Relaxed structures from a DFT study of interstitial C near the interface of Al2O3 on 4H-SiC(0001)

They can include metastable forms and reference structures, such as a clean host or a free molecule. Learned potentials proposed many of the starting structures, and made any amorphous part.

A periodic cell (Al50C76H4O81Si75), relaxed in r2SCAN:
286
Lattice="11.0974 0 0 -0.4268 11.0892 0 0.2194 0.2714 24.2736" pbc="T T T"
C 8.202 0.791 0.114
C 7.33 3.737 0.245
C 4.31 4.462 0.158
C 0.414 8.228 0.196
C 5.587 9.636 0.202
C 5.198 1.523 0.291
C 2.288 2.352 0.292
C 10.343 3.092 0.264
C 6.499 6.68 0.253
C 3.429 7.52 0.278
C 8.655 8.894 0.252
C 2.565 10.464 0.303
C 0.061 0.155 0.409
C 1.293 5.254 0.398
C 9.465 5.978 0.437
Si 6.498 0.271 0.802
Si 8.617 2.52 0.81
Si 5.617 3.281 0.84
Si 4.753 6.202 0.769
Si 6.885 8.408 0.83
Si 0.505 1.909 0.92
Si 7.735 5.453 0.913
Si 1.697 7.034 0.869
Si 3.924 9.207 0.91
Si 0.889 9.86 0.942
Si 8.987 10.657 0.859
Si 3.523 1.073 0.951
Si 2.672 4.081 0.955
Si 9.905 7.701 0.99
Si 10.713 4.759 1.085
C 6.474 0.31 2.727
C 8.608 2.526 2.74
C 4.739 6.238 2.713
C 6.902 8.45 2.743
C 3.479 1.068 2.806
C 0.519 1.84 2.798
C 5.606 3.277 2.752
C 2.626 4.032 2.821
C 7.736 5.479 2.802
C 1.75 6.984 2.782
C 3.888 9.214 2.785
C 0.905 9.934 2.806
C 9.019 10.669 2.758
C 10.72 4.756 2.909
C 9.878 7.715 2.85
Si 1.769 0.576 3.425
Si 9.878 1.313 3.397
Si 6.896 2.039 3.372
Si 3.917 2.8 3.428
Si 8.999 4.244 3.448
Si 6.02 5.005 3.394
Si 3.05 5.768 3.41
Si 8.159 7.211 3.423
Si 5.184 7.957 3.374
Si 2.191 8.697 3.43
Si 10.289 9.443 3.437
Si 7.313 10.173 3.393
Si 4.348 10.922 3.411
Si 0.926 3.539 3.477
Si 0.061 6.495 3.475
C 1.767 0.567 5.311
C 9.879 1.311 5.298
C 6.886 2.042 5.282
C 3.904 2.789 5.316
C 0.92 3.527 5.349
C 9.01 4.256 5.333
C 6.023 5.008 5.296
C 3.046 5.752 5.31
C 8.161 7.22 5.317
C 5.178 7.96 5.284
C 2.192 8.699 5.319
C 10.299 9.448 5.32
C 7.313 10.175 5.291
C 4.331 10.919 5.301
C 0.061 6.487 5.35
Si 6.463 0.318 5.922
Si 3.476 1.061 5.931
Si 0.487 1.796 5.943
Si 8.585 2.533 5.937
Si 5.616 3.283 5.926
Si 2.628 4.026 5.949
Si 7.73 5.496 5.941
Si 4.753 6.241 5.934
Si 9.868 7.72 5.948
Si 6.881 8.454 5.933
Si 3.905 9.192 5.933
Si 0.912 9.93 5.942
Si 9.017 10.676 5.931
Si 10.724 4.757 5.96
Si 1.769 6.975 5.959
C 6.454 0.314 7.806
C 3.472 1.059 7.811
C 0.487 1.791 7.824
C 8.58 2.533 7.826
C 5.617 3.286 7.815
C 2.624 4.021 7.834
C 10.723 4.753 7.84
C 7.74 5.502 7.825
C 4.753 6.24 7.826
C 1.767 6.967 7.845
C 9.871 7.721 7.824
C 6.877 8.454 7.822
C 3.899 9.192 7.828
C 0.915 9.92 7.824
C 9.016 10.674 7.815
Si 8.15 0.803 8.447
Si 5.184 1.557 8.43
Si 2.198 2.292 8.45
Si 10.293 3.018 8.447
Si 10.732 11.148 8.448
Si 7.317 3.791 8.474
Si 4.335 4.513 8.455
Si 1.334 5.24 8.477
Si 9.444 6.001 8.467
Si 6.463 6.726 8.471
Si 3.474 7.468 8.472
Si 0.481 8.195 8.47
Si 8.584 8.947 8.455
Si 5.604 9.684 8.474
Si 2.617 10.427 8.457
C 8.133 0.793 10.338
C 5.18 1.567 10.297
C 10.282 3.003 10.325
C 9.458 6.014 10.341
C 8.58 8.95 10.332
C 10.736 11.132 10.333
C 2.201 2.293 10.353
C 7.324 3.806 10.398
C 4.332 4.505 10.351
C 1.327 5.221 10.385
C 6.466 6.723 10.356
C 3.463 7.465 10.373
C 0.488 8.182 10.367
C 5.594 9.684 10.385
C 2.615 10.435 10.355
Si 3.488 1.072 10.945
Si 0.482 1.777 10.913
Si 8.573 2.511 10.901
Si 5.617 3.277 10.947
Si 9.009 10.664 10.924
Si 6.419 0.328 10.982
Si 2.625 4.014 10.952
Si 10.686 4.738 10.973
Si 4.766 6.237 10.966
Si 1.757 6.938 10.984
Si 9.862 7.736 10.984
Si 6.877 8.444 11.013
Si 3.887 9.193 10.979
Si 0.919 9.901 10.975
Si 7.781 5.559 11.057
H 0.508 1.738 12.39
H 4.732 6.202 12.459
O 6.224 0.458 12.626
O 3.61 1.15 12.611
O 8.481 2.41 12.559
O 5.586 3.169 12.62
O 2.757 4.008 12.628
O 10.548 4.656 12.559
O 1.837 6.887 12.648
O 9.754 7.902 12.639
O 6.909 8.322 12.611
O 3.779 9.304 12.626
O 0.922 9.716 12.624
O 9.095 10.725 12.559
O 7.968 5.738 12.685
Al 4.277 10.9 13.539
Al 3.964 2.845 13.563
Al 8.088 7.435 13.574
Al 6.907 2.239 13.67
Al 9.357 4.058 13.708
Al 2.059 8.506 13.687
Al 10.151 9.418 13.734
Al 9.583 1.029 13.772
Al 2.557 5.415 13.927
O 10.335 2.6 14.202
O 7.714 3.695 14.541
O 10.466 11.098 14.463
O 7.978 0.978 14.59
O 5.025 1.768 14.602
O 2.76 10.139 14.631
O 3.888 4.33 14.73
O 2.919 7.081 14.725
O 8.689 8.875 14.65
O 0.512 8.804 14.804
Al 1.099 10.988 14.85
O 2.034 1.635 14.853
O 1.244 4.556 14.937
Al 0.745 2.788 15.072
O 9.697 5.201 15.121
O 5.251 10.314 15.071
O 7.568 6.803 15.24
Al 7.786 5.089 15.661
Al 6.696 11.135 15.765
Al 0.121 5.516 15.937
Al 3.928 9.55 16.043
Al 4.742 1.424 16.301
Al 8.123 8.319 16.256
Al 4.395 4.392 16.412
Al 2.86 7.156 16.486
O 6.178 4.38 16.566
O 1.005 6.886 16.594
O 11.086 2.383 16.691
Al 0.395 8.615 16.662
O 0.634 10.64 16.655
O 6.425 1.403 16.799
O 4.557 7.937 16.847
O 2.368 8.882 16.88
O 7.355 9.979 16.92
O 3.636 11.06 17.015
O 9.697 8.425 17.124
O 4.042 2.796 17.187
O 8.588 4.77 17.33
O 3.21 5.52 17.259
Al 7.031 2.999 17.478
Al 0.399 0.941 17.568
O 0.227 4.761 17.586
Al 10.006 3.523 17.684
O 8.644 2.327 17.814
O 7.219 7.331 17.754
Al 2.089 10.511 17.767
O 2.011 1.141 18.268
Al 5.569 7.698 18.295
Al 1.781 5.218 18.374
Al 8.307 6.116 18.447
O 0.514 8.831 18.612
Al 3.313 2.229 18.705
Al 7.04 10.268 18.68
O 10.476 0.336 18.904
O 5.473 9.454 18.94
Al 9.854 8.601 18.962
O 6.341 3.361 19.078
O 2.251 3.613 19.186
O 10.411 2.91 19.349
O 9.671 6.845 19.297
Al 9.112 1.544 19.383
O 2.582 10.065 19.368
O 7.384 0.787 19.507
O 8.17 9.241 19.5
O 4.58 1.216 19.607
O 5.274 6.359 19.594
O 1.676 6.444 19.684
Al 1.793 8.379 19.784
Al 4.229 10.455 19.759
O 7.871 5.287 19.91
Al 0.87 2.951 20.114
Al 6.156 4.824 20.157
Al 6.035 2.102 20.297
O 3.446 8.22 20.511
Al 10.561 11.149 20.694
O 1.315 1.371 20.849
O 10.127 9.34 20.775
Al 9.322 6.114 20.921
O 9.555 1.073 21.135
O 4.94 3.474 21.089
Al 4.403 6.96 21.096
O 0.693 4.205 21.281
Al 8.418 9.09 21.334
Al 1.46 5.867 21.456
O 1.363 8.916 21.484
O 4.46 10.339 21.514
O 8.22 7.325 21.598
O 3.336 5.64 21.694
O 10.914 6.784 21.711
O 7.238 2.319 21.764
O 5.732 7.918 21.877
O 7.243 10.33 21.929
O 6.441 5.204 21.989
Al 2.98 9.324 22.037
O 9.228 4.625 22.06
Al 8.262 0.908 22.345
Al 2.136 1.281 22.429
Al -0.117 8.546 22.436
Al 4.095 4.208 22.493
Al 5.723 9.615 22.513
O 10.859 10.75 22.478
Al 7.623 3.942 22.555
Al 6.884 6.818 22.597
Al 10.825 4.263 22.788
O 2.842 2.791 23.023
O 3.544 8.079 23.125
O 9.217 8.966 23.105
O 2.603 10.886 23.062
C 0.596 0.539 23.329
O 1.19 5.31 23.265
H 5.361 1.779 23.468
H 9.742 6.309 23.623

A periodic cell (Al50C76H4O81Si75, charge -2), relaxed in r2SCAN:
286
Lattice="11.0974 0 0 -0.4268 11.0892 0 0.2194 0.2714 24.2736" pbc="T T T"
C 4.263 4.444 0.055
C 8.143 0.784 0.15
C 10.312 3.119 0.236
C 6.439 6.697 0.19
C 0.39 8.199 0.199
C 8.625 8.919 0.246
C 5.54 9.652 0.235
C 5.125 1.525 0.324
C 2.186 2.269 0.336
C 7.298 3.732 0.251
C 3.4 7.574 0.311
C 1.277 5.255 0.38
C 9.42 5.997 0.426
C 2.531 10.525 0.383
C 10.589 11.053 0.387
Si 4.697 6.192 0.694
Si 6.424 0.278 0.82
Si 8.582 2.529 0.807
Si 5.561 3.29 0.791
Si 2.632 4.001 0.837
Si 6.822 8.415 0.793
Si 0.515 2.037 0.94
Si 7.681 5.464 0.87
Si 1.683 7.019 0.861
Si 3.878 9.244 0.945
Si 8.831 10.64 0.94
Si 3.432 1.124 1.02
Si 9.868 7.706 0.974
Si 0.911 9.792 0.953
Si 10.684 4.784 1.056
C 8.566 2.53 2.745
C 5.558 3.287 2.736
C 4.693 6.237 2.681
C 6.865 8.449 2.73
C 6.425 0.318 2.752
C 0.429 1.797 2.797
C 2.585 4.026 2.775
C 7.691 5.489 2.778
C 1.722 6.987 2.779
C 9.838 7.719 2.841
C 3.855 9.233 2.827
C 0.864 9.926 2.812
C 8.963 10.667 2.802
C 3.445 1.079 2.871
C 10.682 4.76 2.89
Si 1.731 0.573 3.43
Si 9.814 1.315 3.419
Si 6.845 2.053 3.366
Si 3.872 2.816 3.429
Si 0.892 3.535 3.446
Si 8.956 4.253 3.429
Si 5.974 5.01 3.369
Si 3.012 5.751 3.38
Si 8.116 7.213 3.41
Si 5.14 7.954 3.36
Si 2.166 8.694 3.44
Si 10.249 9.438 3.444
Si 7.25 10.169 3.409
Si 4.305 10.935 3.444
Si 0.029 6.496 3.459
C 1.725 0.568 5.317
C 9.833 1.313 5.315
C 6.847 2.05 5.286
C 3.87 2.801 5.324
C 0.885 3.523 5.33
C 8.974 4.263 5.323
C 5.989 5.013 5.285
C 3.012 5.751 5.297
C 0.028 6.49 5.339
C 8.127 7.223 5.31
C 5.146 7.956 5.282
C 2.157 8.701 5.327
C 10.263 9.45 5.324
C 7.271 10.175 5.305
C 4.298 10.925 5.33
Si 6.427 0.326 5.933
Si 3.441 1.07 5.935
Si 0.449 1.798 5.942
Si 8.543 2.542 5.939
Si 5.58 3.293 5.928
Si 2.594 4.03 5.944
Si 10.69 4.759 5.944
Si 7.694 5.5 5.934
Si 4.718 6.239 5.928
Si 9.834 7.72 5.942
Si 6.844 8.45 5.934
Si 3.875 9.193 5.936
Si 0.878 9.931 5.945
Si 8.978 10.677 5.938
Si 1.739 6.973 5.952
C 6.428 0.321 7.816
C 3.442 1.066 7.816
C 0.458 1.797 7.822
C 8.548 2.543 7.83
C 5.588 3.294 7.82
C 2.593 4.025 7.834
C 10.696 4.758 7.829
C 7.709 5.506 7.823
C 4.723 6.24 7.826
C 1.74 6.968 7.838
C 9.841 7.724 7.818
C 6.849 8.456 7.824
C 3.873 9.193 7.829
C 0.887 9.924 7.823
C 8.987 10.677 7.818
Si 5.157 1.566 8.438
Si 10.265 3.027 8.441
Si 10.705 11.153 8.447
Si 8.125 0.81 8.454
Si 2.17 2.297 8.455
Si 7.285 3.798 8.486
Si 4.306 4.514 8.468
Si 1.308 5.244 8.477
Si 9.417 6.005 8.463
Si 6.433 6.73 8.475
Si 3.447 7.47 8.473
Si 0.453 8.197 8.463
Si 8.558 8.951 8.459
Si 5.577 9.688 8.478
Si 2.592 10.429 8.456
C 8.118 0.802 10.343
C 5.159 1.573 10.3
C 10.264 3.014 10.313
C 9.437 6.022 10.336
C 0.465 8.187 10.35
C 8.562 8.959 10.334
C 2.596 10.434 10.347
C 10.719 11.139 10.327
C 2.18 2.296 10.359
C 7.299 3.814 10.41
C 4.308 4.505 10.37
C 1.307 5.226 10.383
C 6.441 6.732 10.359
C 3.441 7.47 10.37
C 5.574 9.689 10.385
Si 3.471 1.069 10.944
Si 0.458 1.785 10.907
Si 8.559 2.525 10.903
Si 8.995 10.673 10.934
Si 6.4 0.334 10.983
Si 5.591 3.274 10.997
Si 2.601 4.015 10.977
Si 10.667 4.748 10.968
Si 4.741 6.241 10.973
Si 1.733 6.948 10.983
Si 9.848 7.745 10.986
Si 6.86 8.453 11.018
Si 3.868 9.197 10.988
Si 0.903 9.902 10.965
Si 7.761 5.572 11.064
H 0.46 1.756 12.385
H 4.71 6.218 12.464
O 6.224 0.453 12.618
O 3.589 1.114 12.6
O 8.513 2.426 12.555
O 5.576 3.141 12.65
O 2.702 3.992 12.647
O 10.535 4.665 12.551
O 1.806 6.915 12.634
O 9.763 7.925 12.637
O 6.913 8.354 12.614
O 3.766 9.303 12.633
O 0.916 9.709 12.604
O 9.119 10.747 12.564
O 7.955 5.786 12.678
Al 8.104 7.482 13.588
Al 4.305 10.935 13.578
Al 6.918 2.284 13.663
Al 3.733 2.698 13.713
Al 9.385 4.091 13.746
Al 2.083 8.52 13.684
Al 10.202 9.456 13.748
Al 9.625 1.069 13.765
Al 2.566 5.397 13.959
O 10.353 2.638 14.253
O 10.548 11.164 14.434
O 8.012 1.008 14.546
O 7.743 3.726 14.526
O 4.982 1.696 14.63
O 2.809 10.197 14.636
O 2.134 1.766 14.709
O 2.927 7.071 14.688
O 8.729 8.911 14.655
O 3.853 4.269 14.752
O 0.561 8.878 14.817
O 1.227 4.583 14.934
Al 1.165 11.052 14.897
Al 0.775 2.825 15.102
O 9.696 5.261 15.122
O 5.327 10.333 15.055
O 7.589 6.842 15.229
Al 7.779 5.129 15.663
Al 6.777 11.151 15.738
Al 0.119 5.555 15.946
Al 4.013 9.561 16.032
Al 8.142 8.345 16.289
Al 4.886 1.429 16.376
Al 4.45 4.373 16.413
O 6.222 4.39 16.514
O 1.039 6.917 16.533
Al 2.934 7.166 16.465
O 4.652 7.957 16.643
O 0.17 2.36 16.733
Al 0.442 8.632 16.675
O 0.757 10.762 16.684
O 6.591 1.461 16.772
O 2.428 8.899 16.868
O 7.439 10.025 16.898
O 3.745 11.054 17.042
O 9.744 8.478 17.115
O 4.135 2.786 17.219
O 3.243 5.5 17.191
O 8.559 4.713 17.344
Al 7.285 3.081 17.459
O 0.253 4.767 17.557
O 7.205 7.374 17.739
Al 0.558 1.005 17.768
Al 10.197 3.451 17.821
Al 2.188 10.507 17.808
O 8.852 2.287 17.923
Al 1.844 5.12 18.332
Al 5.426 7.709 18.282
O 2.193 1.112 18.412
Al 8.289 6.146 18.456
O 0.59 8.822 18.586
Al 7.1 10.319 18.65
Al 3.471 2.255 18.791
O 5.536 9.57 18.889
O 6.555 3.346 19.018
Al 9.909 8.666 18.974
O 10.225 11.284 19.001
O 3.774 7.733 19.148
O 2.373 3.61 19.171
O 9.649 6.922 19.289
O 10.749 2.732 19.403
Al 2.053 8.18 19.448
O 2.645 9.977 19.413
Al 9.352 1.43 19.504
O 5.534 6.222 19.541
O 1.589 6.368 19.507
O 8.21 9.299 19.479
O 7.555 0.801 19.552
O 4.758 1.209 19.6
Al 4.273 10.488 19.738
O 8.041 5.249 19.936
Al 6.246 2.096 20.229
Al 6.32 4.771 20.155
Al 1.21 2.997 20.422
Al 4.281 6.977 20.671
O 10.108 9.273 20.816
Al 10.839 11.001 20.847
Al 9.325 6.198 20.935
O 5.188 3.5 20.952
O 1.25 1.337 21.089
O 0.608 4.46 21.161
O 2.274 7.974 21.25
O 9.667 0.788 21.287
Al 8.359 9.171 21.3
Al 1.513 6.149 21.355
O 3.388 5.693 21.492
O 4.224 10.168 21.456
O 10.89 6.911 21.731
O 8.171 7.418 21.651
O 7.387 2.294 21.771
O 2.787 3.018 21.843
O 5.499 7.828 21.752
O 6.553 5.18 21.988
O 0.89 10.011 21.955
O 7.042 10.254 21.953
O 9.25 4.72 22.13
Al 2.614 9.545 22.136
Al 4.055 4.197 22.168
Al 8.244 0.788 22.363
Al 10.933 8.601 22.409
Al 6.749 6.832 22.49
Al 5.432 9.476 22.549
Al 7.687 3.942 22.562
Al 2.192 1.62 22.682
Al 10.882 4.388 22.719
O 9.275 9.26 23.103
O 1.218 5.397 23.234
O 2.698 11.147 23.221
O 3.647 8.575 23.299
H 5.247 1.758 23.503
C 0.564 0.865 23.65
H 9.696 6.334 23.613

A periodic cell (Al50C76H4O81Si75, charge +2), relaxed in r2SCAN:
286
Lattice="11.0974 0 0 -0.4268 11.0892 0 0.2194 0.2714 24.2736" pbc="T T T"
C 8.178 0.785 0.105
C 7.3 3.741 0.214
C 4.268 4.463 0.174
C 6.476 6.662 0.222
C 0.402 8.23 0.197
C 8.643 8.887 0.227
C 5.572 9.633 0.184
C 5.165 1.523 0.29
C 10.321 3.087 0.256
C 3.406 7.533 0.266
C 2.555 10.468 0.294
C 0.045 0.153 0.419
C 2.229 2.355 0.351
C 1.267 5.25 0.386
C 9.445 5.978 0.431
Si 6.478 0.269 0.788
Si 8.594 2.514 0.791
Si 5.595 3.275 0.832
Si 4.736 6.192 0.768
Si 6.871 8.397 0.806
Si 8.973 10.656 0.848
Si 7.717 5.443 0.9
Si 1.681 7.032 0.87
Si 3.917 9.216 0.908
Si 0.879 9.866 0.939
Si 3.499 1.075 0.966
Si 0.474 1.901 0.952
Si 2.649 4.072 0.995
Si 9.896 7.697 0.982
Si 10.687 4.747 1.078
C 6.451 0.307 2.718
C 8.583 2.525 2.727
C 5.583 3.276 2.745
C 4.719 6.239 2.708
C 6.884 8.444 2.724
C 3.456 1.066 2.817
C 0.487 1.837 2.82
C 2.6 4.035 2.845
C 7.715 5.476 2.79
C 1.732 6.981 2.781
C 9.861 7.715 2.841
C 3.872 9.212 2.782
C 0.89 9.933 2.805
C 8.998 10.666 2.75
C 10.7 4.754 2.904
Si 1.747 0.572 3.433
Si 9.852 1.308 3.399
Si 6.877 2.033 3.367
Si 3.901 2.795 3.436
Si 8.979 4.238 3.442
Si 6.004 5 3.39
Si 3.034 5.768 3.422
Si 8.143 7.207 3.412
Si 5.171 7.954 3.37
Si 2.176 8.698 3.427
Si 10.274 9.443 3.431
Si 7.296 10.168 3.381
Si 4.332 10.919 3.413
Si 0.901 3.534 3.49
Si 0.042 6.49 3.47
C 1.747 0.565 5.315
C 9.855 1.309 5.298
C 6.866 2.04 5.275
C 3.886 2.788 5.318
C 8.991 4.253 5.326
C 6.004 5.006 5.289
C 3.029 5.753 5.315
C 0.043 6.485 5.343
C 8.143 7.218 5.305
C 5.161 7.958 5.278
C 2.175 8.697 5.315
C 10.281 9.448 5.313
C 7.294 10.172 5.281
C 4.312 10.917 5.3
C 0.899 3.527 5.356
Si 6.444 0.316 5.92
Si 3.455 1.059 5.934
Si 0.464 1.797 5.948
Si 8.562 2.533 5.936
Si 5.596 3.282 5.927
Si 7.71 5.498 5.935
Si 4.734 6.242 5.935
Si 9.848 7.722 5.941
Si 6.862 8.453 5.926
Si 3.885 9.191 5.932
Si 0.892 9.93 5.942
Si 8.995 10.675 5.929
Si 2.607 4.026 5.955
Si 10.702 4.758 5.961
Si 1.749 6.976 5.959
C 6.44 0.31 7.801
C 3.457 1.056 7.811
C 0.473 1.787 7.825
C 8.564 2.531 7.821
C 5.603 3.283 7.812
C 2.61 4.016 7.834
C 10.708 4.75 7.837
C 7.725 5.498 7.816
C 4.74 6.235 7.821
C 1.752 6.962 7.839
C 9.856 7.718 7.813
C 6.864 8.45 7.812
C 3.884 9.187 7.823
C 0.9 9.916 7.821
C 9.001 10.671 7.809
Si 5.166 1.556 8.435
Si 8.132 0.803 8.451
Si 2.182 2.291 8.46
Si 10.273 3.017 8.45
Si 7.298 3.791 8.476
Si 4.318 4.511 8.462
Si 1.318 5.24 8.479
Si 9.426 6.004 8.463
Si 6.443 6.727 8.471
Si 3.455 7.466 8.473
Si 0.463 8.194 8.468
Si 8.566 8.949 8.455
Si 5.586 9.681 8.472
Si 2.6 10.426 8.463
Si 10.714 11.149 8.452
C 8.119 0.791 10.336
C 5.169 1.562 10.298
C 10.269 2.995 10.322
C 9.445 6.013 10.328
C 6.453 6.719 10.348
C 8.567 8.949 10.325
C 10.726 11.128 10.33
C 2.193 2.289 10.358
C 7.312 3.807 10.389
C 4.321 4.499 10.351
C 1.318 5.215 10.378
C 3.451 7.456 10.365
C 0.476 8.175 10.354
C 5.583 9.674 10.371
C 2.604 10.43 10.355
Si 0.475 1.77 10.923
Si 8.56 2.507 10.914
Si 9 10.661 10.933
Si 6.411 0.313 10.991
Si 3.483 1.065 10.963
Si 5.611 3.27 10.957
Si 2.618 4.007 10.967
Si 10.681 4.729 10.964
Si 4.758 6.228 10.973
Si 1.747 6.928 10.989
Si 9.857 7.728 10.986
Si 6.874 8.435 11.018
Si 3.88 9.177 10.98
Si 0.909 9.889 10.976
Si 7.776 5.552 11.058
H 0.503 1.733 12.396
O 10.545 4.659 12.541
H 4.731 6.203 12.462
O 6.203 0.412 12.619
O 3.611 1.143 12.625
O 8.455 2.424 12.563
O 5.582 3.173 12.619
O 2.759 4.008 12.637
O 1.825 6.882 12.642
O 9.748 7.9 12.628
O 6.904 8.314 12.61
O 3.777 9.282 12.618
O 0.903 9.694 12.614
O 9.077 10.733 12.559
O 7.963 5.741 12.673
Al 4.272 10.861 13.522
Al 3.962 2.851 13.588
Al 8.091 7.434 13.58
Al 6.899 2.293 13.723
Al 9.36 4.073 13.704
Al 2.028 8.488 13.699
Al 10.171 9.416 13.732
Al 9.577 1.03 13.784
Al 2.564 5.411 13.947
O 10.336 2.606 14.18
O 10.495 11.107 14.431
O 7.967 1.001 14.602
O 5.071 1.824 14.617
O 7.719 3.733 14.551
O 8.697 8.889 14.634
O 2.737 10.142 14.607
O 3.915 4.349 14.738
O 2.908 7.08 14.72
O 0.492 8.755 14.791
O 2.057 1.686 14.858
O 1.254 4.559 14.941
Al 1.119 11.047 14.861
Al 0.73 2.806 15.081
O 9.732 5.237 15.058
O 5.223 10.341 15.075
O 7.58 6.81 15.237
Al 7.842 5.105 15.692
Al 6.682 11.142 15.764
Al 0.126 5.522 15.939
Al 3.898 9.568 16.039
Al 8.14 8.345 16.239
Al 4.72 1.41 16.288
Al 4.426 4.399 16.424
Al 2.871 7.157 16.483
O 1.014 6.881 16.619
Al 0.406 8.611 16.634
O 0.625 10.661 16.629
O 11.024 2.372 16.678
O 6.218 4.366 16.669
O 6.392 1.366 16.844
O 4.565 7.964 16.816
O 2.358 8.879 16.855
O 7.38 9.995 16.899
O 3.571 11.071 16.998
O 9.716 8.427 17.126
O 4.056 2.798 17.181
O 8.757 4.929 17.282
O 3.246 5.534 17.261
Al 0.372 0.947 17.569
Al 6.893 2.932 17.606
O 0.281 4.735 17.577
Al 10.002 3.565 17.7
O 7.273 7.377 17.728
Al 2.04 10.479 17.794
O 8.565 2.476 17.902
Al 5.616 7.755 18.229
O 1.976 1.13 18.296
Al 1.813 5.218 18.362
Al 8.509 6.272 18.364
O 0.559 8.943 18.596
Al 3.305 2.209 18.681
Al 7.075 10.29 18.663
O 10.44 0.322 18.897
O 5.505 9.471 18.909
Al 9.897 8.716 18.96
O 6.228 3.428 19.242
O 2.287 3.615 19.185
O 10.449 2.882 19.331
O 9.801 6.968 19.328
Al 9.093 1.569 19.399
O 2.652 10.036 19.358
O 7.419 0.781 19.491
O 4.604 1.217 19.531
O 5.343 6.42 19.529
O 8.185 9.244 19.491
O 1.679 6.452 19.668
Al 4.28 10.496 19.712
O 8.07 5.351 19.793
Al 1.809 8.39 19.778
Al 6.395 5.034 19.983
Al 0.901 2.95 20.097
Al 5.879 2.156 20.468
O 3.426 8.164 20.545
Al 10.561 11.179 20.701
O 10.134 9.372 20.784
O 1.319 1.373 20.86
Al 9.4 6.161 20.905
Al 4.418 6.903 21.042
O 9.565 1.101 21.149
O 0.696 4.215 21.262
Al 8.422 9.082 21.311
Al 1.483 5.865 21.429
O 4.699 3.019 21.46
O 1.366 8.976 21.469
O 4.479 10.326 21.476
O 8.218 7.311 21.583
O 3.36 5.58 21.658
O 10.958 6.803 21.738
O 7.252 2.316 21.764
O 6.436 5.154 21.822
O 5.706 7.877 21.878
O 7.251 10.311 21.929
O 9.228 4.648 22.049
Al 3.003 9.321 21.999
Al 8.255 0.899 22.326
Al 2.16 1.276 22.422
Al -0.099 8.575 22.425
Al 7.622 3.928 22.512
Al 5.725 9.594 22.485
O 10.843 10.769 22.492
Al 3.979 4.131 22.554
Al 6.872 6.772 22.555
Al 10.826 4.245 22.764
O 2.674 2.814 23.133
O 3.51 8.085 23.14
O 9.219 8.952 23.099
O 2.64 10.891 23.063
C 0.609 0.542 23.338
O 1.203 5.295 23.265
H 5.309 1.797 23.467
H 9.726 6.307 23.616
